| formula | space group | method | elastic stiffness c44 [GPa] | isotropic Poisson ratio (VRH) | longitudinal sound speed in the polycrystalline material [km/s] | polycrystalline transverse sound velocity [km/s] | Debye temperature ΘD from the average sound velocity [K] |
|---|---|---|---|---|---|---|---|
| Ti4PbSiC2 | P-6m2 | PET-OMAD-S (machine-learned potential) | 91.18 | 0.240 | 6.221 | 3.638 | 499.4 |